DFT results

Q: What does r²SCAN give for InAgSiSe$_4$ in I-4?
A: The density is 5.16 g/cm³, the energy above competing phases is 1 meV/atom and the cohesive energy is 3.40 eV/atom.

Q: What does r²SCAN give for Pt$_2$NiFe in P4/mmm?
A: The density is 15.49 g/cm³, the energy above competing phases is -25 meV/atom, the cohesive energy is 5.47 eV/atom and the states at Fermi level is 0.54 per eV per atom.
In the lab, it shows a density of 15.39 g/cm³ (ferronickelplatinum, calculated from X-ray cell).

Task: estimate the r2SCAN+rVV10 result for ZrBa$_6$S$_8$ in Fm-3m.
Answer: density 3.97 g/cm³, energy above competing phases 46 meV/atom and cohesive energy 5.24 eV/atom

Task: estimate the r²SCAN result for Ni$_2$LaGeAs in P4/nmm.
Answer: density 7.94 g/cm³, energy above competing phases 37 meV/atom, cohesive energy 4.85 eV/atom and states at Fermi level 0.48 per eV per atom

Q: What does r2SCAN+rVV10 give for AlZn$_2$O$_2$N in Pca2$_1$?
A: The density is 5.04 g/cm³, the energy above competing phases is 47 meV/atom and the cohesive energy is 4.64 eV/atom.

Task: estimate the r²SCAN result for rock-salt tin monoarsenide in Fm-3m.
Answer: density 6.77 g/cm³, energy above competing phases 29 meV/atom, cohesive energy 3.11 eV/atom and states at Fermi level 0.31 per eV per atom

Q: What does r²SCAN give for ordered Sr$_{0.8}$Ca$_{0.2}$O in R-3m?
A: The density is 4.74 g/cm³, the energy above competing phases is 18 meV/atom and the cohesive energy is 5.35 eV/atom.

Task: estimate the r2SCAN+rVV10 result for As$_2$Te$_2$Se in R-3m.
Answer: density 6.01 g/cm³, energy above competing phases -1 meV/atom and cohesive energy 2.80 eV/atom